{"formula": "amorphous indium gallium zinc oxide with an atomic ratio of In:Ga:Zn = 3:2:1", "case": "O atom (bonded to 2 In and 2 Ga; 2.52 Å from the defect) at an O vacancy holding one H (charge +1; as H on metal; the missing O was bonded to 1 In, 1 Ga and 1 Zn; nearest metals Ga at 1.7 Å, In at 2.0 Å, Zn at 3.2 Å, Ga at 3.2 Å and In at 3.7 Å)", "xc": "HSE06 on r2SCAN geometries", "remark": "such values missed their lab check; a learned potential made the glass; includes a lasting rearrangement of the glass; the sign means little, as η is near 1", "quadrupole coupling C_Q of ¹⁷O [MHz]": 2.45}
{"formula": "gallium zinc oxide (amorphous, 2 Ga per 1 Zn)", "case": "O atom (bonded to 3 Ga; 2.57 Å from the defect) at an O vacancy with one H 3.6 Å away (charge -1; as H on metal; the missing O was bonded to 2 Ga and 1 Zn; the metals nearest to the vacant site are Ga at 1.5 Å, Ga at 1.6 Å, Zn at 2.1 Å, Ga at 3.2 Å and Ga at 3.2 Å)", "xc": "r²SCAN", "remark": "such values missed their lab check; a learned potential made the glass; metals trap two of the electrons; includes a lasting rearrangement of the glass", "quadrupole coupling C_Q of ¹⁷O [MHz]": 5.13, "field-gradient asymmetry η": 0.24}
{"formula": "indium zinc oxide (amorphous, 1 In per 2 Zn)", "case": "O atom (bonded to 2 In and 2 Zn; 2.15 Å from the defect) at an O vacancy (charge +2; the missing O was bonded to 1 In and 3 Zn; nearest metals Zn at 2.0 Å, Zn at 2.1 Å, Zn at 2.5 Å, In at 2.8 Å and In at 2.9 Å)", "xc": "r²SCAN", "remark": "such values missed their lab check; a learned potential made the glass; includes a lasting rearrangement of the glass", "quadrupole coupling C_Q of ¹⁷O [MHz]": 3.01, "field-gradient asymmetry η": 0.38}
{"formula": "amorphous In-Zn oxide (In:Zn = 5:1)", "case": "O atom (bonded to 4 In; 3.00 Å from the defect) at interstitial H (charge -1; as a hydroxyl; nearest metals Zn at 2.5 Å, Zn at 2.7 Å, In at 2.8 Å, In at 2.8 Å and In at 2.9 Å)", "xc": "HSE06 on r2SCAN geometries", "remark": "such values missed their lab check; a learned potential made the glass; it may ionize in a larger cell; metals trap two of the electrons, and in HSE06 such forms are almost never as stable as charge +1; the sign means little, as η is near 1", "quadrupole coupling C_Q of ¹⁷O [MHz]": 2.04}
{"formula": "gallium zinc oxide (amorphous, 1 Ga per 2 Zn)", "case": "O atom (bonded to 4 Zn; 3.17 Å from the defect) at an O vacancy holding two H (charge 0; as two H on metals; the missing O was bonded to 1 Ga and 3 Zn; nearest metals Ga at 1.7 Å, Zn at 2.2 Å, Zn at 2.4 Å, Zn at 2.5 Å and Zn at 3.3 Å)", "xc": "LAK on r2SCAN geometries", "remark": "such values missed their lab check; a learned potential made the glass; includes a lasting rearrangement of the glass", "quadrupole coupling C_Q of ¹⁷O [MHz]": -1.91}
{"formula": "amorphous indium gallium zinc oxide with an atomic ratio of In:Ga:Zn = 3:1:1", "case": "O atom (bonded to 4 In; 3.20 Å from the defect) at an O vacancy holding one H (charge +1; as H on metal; the missing O was bonded to 2 In and 1 Ga; nearest metals Ga at 1.8 Å, In at 2.1 Å, In at 2.6 Å, In at 3.2 Å and In at 3.7 Å)", "xc": "HSE06 on r2SCAN geometries", "remark": "such values missed their lab check; a learned potential made the glass", "quadrupole coupling C_Q of ¹⁷O [MHz]": -1.78}
{"formula": "amorphous form of In2O3", "case": "O atom (bonded to 4 In; 2.78 Å from the defect) at an O vacancy (charge 0; the missing O was bonded to 3 In; nearest metals In at 1.8 Å, In at 2.0 Å, In at 2.6 Å, In at 3.5 Å and In at 3.8 Å)", "xc": "HSE06 on r2SCAN geometries", "remark": "such values missed their lab check; a learned potential made the glass; the structure isn't a minimum in HSE06", "quadrupole coupling C_Q of ¹⁷O [MHz]": 2.31}
{"formula": "amorphous indium gallium zinc oxide with an atomic ratio of In:Ga:Zn = 4:1:1", "case": "O atom (bonded to 2 In and 2 Ga; to 1 In and 2 Ga without the defect; 3.52 Å from the defect) at an O vacancy (charge 0; the missing O was bonded to 4 In; nearest metals In at 2.0 Å, In at 2.1 Å, In at 2.5 Å, In at 2.7 Å and Ga at 3.4 Å)", "xc": "LAK on r2SCAN geometries", "remark": "such values missed their lab check; a learned potential made the glass", "quadrupole coupling C_Q of ¹⁷O [MHz]": 4.11}